{"compound": "F-43m 3C-SiC with Cd impurities filling 3.12% of the C sites (N_Cd = 1.5×10²¹ cm⁻³)", "system": "periodically repeated neutral dopants, lattice constants fixed at the undoped r2SCAN values, no SOC", "method": "TASK on r²SCAN geometries", "remark": "not checked against measurements; its carriers are neither clearly free nor bound", "calculated mean energy of the majority-spin Cd p level in the gap above the valence band edge [eV]": 1.96, "calculated bottom of the majority-spin Cd p level in the gap above the valence band edge [eV]": 1.56, "calculated top of the majority-spin Cd p impurity band in the band gap, measured from the valence band maximum [eV]": 2.31, "occupation of the in-gap majority-spin Cd p state [%]": 100, "Cd-projected weight of the majority-spin Cd p level within the bandgap [%]": 29}